crystal; case; functional; remark; segregation energy from the same defect in bulk TiSi2 (negative if bound) [eV]
diffusion of the pair of substitutional As and a vacancy on Si sites along the (113) twin boundary in C54 TiSi2; axis convention a < b < c (shortest to longest); r2SCAN; not checked against measurements; -1.78